Calculated properties

1. O1 Zn1(11-20) slab (R3m), slab thickness = 4.8 Å: HSE06 theoretical energy gap 3.12 eV; vs lab value: bulk O1 Zn1 (phase not stated): band gap = 3.2 eV (probably optical gap)
2. Hf2Zr3N4 (P-3m1), (10-11) surface, 5.4 Å film: r2SCAN theoretical energy gap 0.00 eV
3. Al1 Bi2 Cd2 Ga1 Te2 (Pm): r2SCAN theoretical energy gap 0.00 eV
4. As1 Rh1, thin film exposing the (100) face, thickness ~11 Å, Sb replacing the outermost As atoms: HSE06 theoretical energy gap 0.00 eV
5. Co1 Cr1 Ni2 (P4/mmm): LDA theoretical energy gap 0.00 eV
6. Bi1 Ru2 Sc1, thin film exposing the (110) face, thickness ~9 Å, Cu replacing the outermost Ru atoms: r2SCAN theoretical energy gap 0.00 eV
7. TlFeS2 (C2/m): LDA (remark: not the ground state; doubtful) theoretical energy gap 0.00 eV
8. Pb2 Pt1 (I4/mcm): HSE06 theoretical energy gap 0.00 eV
9. La2 Sb1(001) slab (P4/nmm), slab thickness = 9.0 Å: v2-sregTM theoretical energy gap 0.00 eV; vs lab value: bulk La2 Sb1 (I4/mmm): band gap = 0 eV (a metal, no gap)
10. BiSBr (P21/m), sheet, 1 layer: LDA theoretical energy gap 1.45 eV; vs lab value: bulk BiSBr (SbSI type, Pnma): band gap = 1.88 eV
11. Hf2N (Pnnm), (001) surface, 8.0 Å film: HISS+SOC theoretical energy gap 0.00 eV
12. MgScGaSe4 (P222): RS-DDH theoretical energy gap 2.34 eV
13. Ag1 Se3 Sr1 Y1(100) slab (P2<sub>1</sub>/m), slab thickness = 8.0 Å: HSE06 theoretical energy gap 2.20 eV
14. Zr2Pt2Ga (C2/c), (100) surface, 8.8 Å film: HSE06 theoretical energy gap 0.00 eV
15. Ba1 Si1 Sr1(100) slab (Pnma), slab thickness = 4.2 Å: HISS+SOC theoretical energy gap 0.47 eV
16. Ge3 S2 Se3 Sn2(010) slab (Cm), slab thickness = 7.9 Å: WC theoretical energy gap 0.77 eV
17. As3 Cu1 Sn2(010) slab (Cc), slab thickness = 6.2 Å: HSE06 theoretical energy gap 0.00 eV
18. Au1 Cl2 K1(11-20) slab (P6<sub>3</sub>/mmc), slab thickness = 7.4 Å: HSE06 theoretical energy gap 4.82 eV
19. ordered Sn<sub>0.6</sub>Ge<sub>0.4</sub>Se<sub>2</sub> (C2/m), two-dimensional crystal, N = 2 layers: HSE12 theoretical energy gap 1.10 eV
20. Cs2TeCl4Br2 (I4/mmm), (100) surface, 3.8 Å film: HISS theoretical energy gap 3.78 eV
21. Ag1 Al12 Cu4 Ir1 Pt2 (Cm): r2SCAN theoretical energy gap 0.00 eV
22. Au3 Bi1 Sn2 (P2<sub>1</sub>/m): HSE06 theoretical energy gap 0.00 eV
23. Br4 Li1 Y1 (P2/m): HSE06+D3 theoretical energy gap 4.31 eV
24. MgHg3S4 (P-4m2): r2SCAN50 theoretical energy gap 3.39 eV